DFT results

We ran PBEsol+SOC on the (100) surface of BaWFeP2 [I-4m2] (5.8 Å film) and found that its work function is 3.54 eV.